Calculated properties

| formula | symmetry | system | theory | remark | result |
|---|---|---|---|---|---|
| 4H-SiC | P63mc | Mg on Si's site next to interstitial C, on the quasi-cubic site of Si, net spin 1 μB at charge +1 and 0 μB at charge 0, in a metastable form at charge 0 | r2SCAN meta-GGA | it has rearranged away from the named sites | configuration-coordinate difference ΔQ between the q = +1 and q = 0 equilibrium geometries 1.57 amu^½ Å; largest atomic displacement between the +1 and 0 charge states 0.22 Å |
| sapphire (Al$_2$O$_3$) | - | $\mathrm{W_{Al}}$ center, total magnetic moment 2 μB for q = -1 and 1 μB for q = -2 | r2SCAN meta-GGA | one charge is never the lowest (negative U); one charge would lose its carrier to a band; a lower state was found | configuration-coordinate difference ΔQ between the q = -1 and q = -2 equilibrium geometries 5.66 amu^½ Å; largest atomic displacement between the -1 and -2 charge states 0.55 Å |
| Si | - | $\mathrm{O_{Si}}$ center, total magnetic moment 0 μB for q = 0 and 1 μB for q = -1 | HISS | it has rearranged away from the named sites | configuration-coordinate difference ΔQ between the q = 0 and q = -1 equilibrium geometries 2.47 amu^½ Å; largest atomic displacement between the 0 and -1 charge states 0.22 Å |